Simulation summary

Within MACE-MPA-0 (machine-learned potential), ordered Ba₀.₂₅Sr₀.₂₅Ca₀.₅O (Cmmm) (remark: doubtful: the cell and its end members may not have kept one structure) is found to have a formation energy referenced to the Cmmm phases of BaSr₃O₄ and BaCa₃O₄ of 41.31 meV atom⁻¹.